[DFT-r2SCAN] defect complex of Al_In and F near the interface of amorphous HfO₂ on amorphous In₂O₃, 0.3 Å into the amorphous In2O3 from interface 1 (remark: one site in one model; shallow levels aren't counted; the passivant doesn't stay bonded at the defect; its depth differs with its charge): stable charge state at the a-In₂O₃ VBM = 0.00 e, stable charge state with the Fermi level at the conduction band minimum of a-In₂O₃ = -1 e